Simulation summary

Compound & Symmetry & Method & Remark & ω_max(Γ) [cm^-1] \\
\hline
Cs₂SnHg₂Te₄ & C2/m, #12 & SevenNet-0 (machine-learned potential) & without LO-TO splitting & 115 \\
Ru₄Rh₃Ni & P6̄m2, #187 & DFT-PBEsol & without LO-TO splitting & 277 \\
Co₄Pt₃Pd₂Ni & P4/mmm, #123 & MACE-MPA-0 (machine-learned potential) & without LO-TO splitting & 213 \\
Ca3Mg4 & P63/m & PET-OMat-S (machine-learned potential) & without LO-TO splitting & 198 \\
VCu₂ & I4/mmm, #139 & DFT-PBEsol & without LO-TO splitting & 257 \\
Zr₃CoBi & P2₁/m, #11 & DFT-PBEsol & without LO-TO splitting & 294 \\
CaRuO₃ (calcium ruthenium trioxide) & R3̄c, #167 & DFT (r2SCAN) & doubtful; without LO-TO splitting & 656 \\
Hg₂Zn₃S₂Te₃ & Imm2, #44 & DFT-PBEsol & without LO-TO splitting & 267 \\
BaZn₂Sb₂ & P3̄m1, #164 & PET-OMAD-S (machine-learned potential) & without LO-TO splitting & 166 \\
SnSi₃C₂Ge₂ & P3m1, #156 & MACE-MPA-0 (machine-learned potential) & without LO-TO splitting & 646 \\
SrGa₆ & P4/nbm, #125 & DFT (r2SCAN) & doubtful; without LO-TO splitting & 266 \\
YPt2Al & P63/mmc & MACE-MPA-0 (machine-learned potential) & without LO-TO splitting & 293 \\
In₂Ga₃AsSb₄ & Imm2, #44 & PET-OMAD-S (machine-learned potential) & without LO-TO splitting & 221 \\
Hg₂ZnSeTe₂ & Cm, #8 & DFT-PBEsol & without LO-TO splitting & 207 \\
CoCu₅Al & I4mm, #107 & EAM (force field) & without LO-TO splitting & 276 \\
WRu5Al4 & P4/mmm & DFT-PBEsol & without LO-TO splitting & 347 \\